{"compound": "thermal Ti(CH3)Cl3/SiH4 ALD of TiSi2 on C54-TiSi2(131) with Si/Ti termination (a < b < c setting)", "system": "doses: 10 Pa for 2 s then 100 Pa for 10 s, with 5 s purges", "method": "a mean-field microkinetic model on rev-vdW-DF2 (worse than guessing on published processes)", "remark": "this model missed its lab check; growth from the precursor alone may be false; the model has no sink for the precursor's carbon, so any that stays limits growth; saturation is unsure, as dense layers rebuild the surface; no growth of TiSi2, with solid C favoured; that may be false, as this functional puts deposition too far uphill", "net Si GPC at 400 °C [atoms/nm²]": 0.00, "net Ti GPC at 400 °C [atoms/nm²]": 0.00}